First-principles data

## Ag3F2 (space group C2/m)
DFT-r2SCAN results
E$_{f}$: -0.97 eV per atom

## IrFeSrNaO$_{6}$ (space group P2$_{1}$, no. 4)
r²SCAN+U results
E$_{f}$: -1.77 eV per atom

## Sr2MnSnO6 (space group I4/m)
DFT-r2SCAN results
E$_{f}$: -2.52 eV per atom

## CoI2 (space group I-4)
r²SCAN+U results
E$_{f}$: -0.31 eV per atom
expt.: CoI2 (P-3m1): formation enthalpy -22.2 kcal/mol (298 K)

## Sn$_{2}$Pt$_{2}$MnNb (space group I$\bar{4}$2d, no. 122)
DFT-PBE results
E$_{f}$: -0.41 eV per atom

## FeV$_{2}$H$_{6}$ (space group Fm$\bar{3}$m, no. 225)
DFT-r2SCAN results
E$_{f}$: -0.07 eV per atom

## Zn$_{3}$PtPdNa (space group P6/mmm, no. 191)
DFT-r2SCAN results
E$_{f}$: -0.44 eV per atom

## Y6Pd2Sn (space group Immm)
DFT-r2SCAN results
E$_{f}$: -0.63 eV per atom

## CsKFe2O4 (space group I-4)
DFT-r2SCAN results
E$_{f}$: -1.77 eV per atom

## AuLi$_{4}$As$_{2}$ (space group C2/m, no. 12)
DFT-r2SCAN results
E$_{f}$: -0.59 eV per atom

## Ni$_{6}$Lu$_{3}$Si$_{2}$ (space group Im$\bar{3}$m, no. 229)
DFT-r2SCAN results
E$_{f}$: -0.69 eV per atom

## K$_{2}$SiSe$_{4}$ (space group C2/m, no. 12)
r²SCAN+rVV10 results
E$_{f}$: -0.97 eV per atom

## H$_{2}$SiB$_{2}$O$_{4}$ (space group I$\bar{4}$2d, no. 122)
DFT-PBE results
E$_{f}$: -1.78 eV per atom

## half-Heusler BiMgLi (space group F$\bar{4}$3m, no. 216)
DFT-PBE results
E$_{f}$: -0.28 eV per atom

## AlBAs$_{2}$ (space group I$\bar{4}$2d, no. 122)
DFT-HSE06 results
E$_{f}$: -0.22 eV per atom

## Fe$_{6}$MgGe$_{6}$ (space group P6/mmm, no. 191)
DFT-PBE results
E$_{f}$: -0.15 eV per atom